We ran RPBE on diffusion of V_Ir along the Σ3 (111) symmetric tilt grain boundary with a [1-10] tilt axis in CsCl-type IrAl (remark: not checked against measurements) and found that its segregation energy from the same defect in bulk IrAl (negative if bound) is 1.08 eV. When one Fe atom on free-standing monolayer 1T-ZrS2 with one S vacancy in the upper face is calculated with r2SCAN+rVV10 (remark: not checked against measurements), the barrier to pass through the sheet from where it lands (from above) is 1.35 eV and the barrier to pass through the sheet from where it lands (from below) is 2.01 eV. We ran CCSD(T)-corrected RPA+rSE//r2SCAN+rVV10 on AlMe3 adsorbed on bare β-Si3N4(0001) (coverage 0.67 per nm², intact) (remark: not checked against measurements; counts from the monomer, though the vapour can be largely dimers; the surface is metastable, as it has a lower form; at best metastable, as a reacted form is lower in r2SCAN+rVV10) and found that its adsorption energy (negative if bound) is -2.79 eV. We ran HSE06 on Ge substituting for S in free-standing monolayer 1T-SnS2 (remark: a further charge may be stable) and found that its most stable charge with Fermi level in mid gap is 0.00 e, its highest stable charge is 2 e and its lowest stable charge is -1 e. When the first intermediate in the aqueous cleavage of the Si-N bond of SiCl(OH)2-NHSiH3 (a cluster model of nitride with leftover Cl) by acid hydrolysis with H3O⁺ (3 further explicit waters, etchant at 1 mol/L, associative path; at this point: adduct) is calculated with ωB97M-V/SMD//B3LYP-D4, the Si-N Wiberg bond order (bond to the leaving group) is 0.46, the intrinsic atomic orbital charge on the central Si is 1.70 e and the intrinsic atomic orbital charge on the leaving N is -0.93 e. When the gas-phase dissociative electron attachment e⁻ + MoMeF → MoMe⁻ + F is calculated with ωB97M-V//ωB97X-D3(BJ) (remark: not checked against measurements), the thermochemical threshold energy at 0 K is 4.64 eV. We ran PBE0-D3(BJ)/SMD//B3LYP-D4 on the aqueous oxidation of the Si-Ge bond of SiH2(OH)-Ge(SiH3)3 (a cluster model of SiGe) by peracetic acid (3 further explicit waters, etchant at 1 mol/L, multistep oxidation) (remark: this method missed its lab check) and found that its Gibbs energy of the reactant complex relative to the separated reactants (25 °C) is 13.4 kJ/mol, its Gibbs energy of the intermediate relative to the separated reactants (adduct, 25 °C) is 64.2 kJ/mol, its Gibbs energy of the second transition state relative to the separated reactants (Ge-O forms, Si-Ge breaks and O-O breaks, 25 °C) is 66.2 kJ/mol and its Gibbs energy of the product complex relative to the separated reactants (25 °C) is -402.0 kJ/mol. When a 5-layer stack of BN in Ab Bc Ca Ac Cb stacking (atomic planes listed from the bottom, A/B/C for anions and a/b/c for cations) is calculated with r2SCAN+rVV10, the spacing between the facing atomic planes of layers 1 and 2 (from the bottom) is 3.277 Å, the spacing between the facing atomic planes of layers 2 and 3 (from the bottom) is 3.265 Å, the spacing between the facing atomic planes of layers 3 and 4 (from the bottom) is 3.273 Å and the spacing between the facing atomic planes of layers 4 and 5 (from the bottom) is 3.275 Å.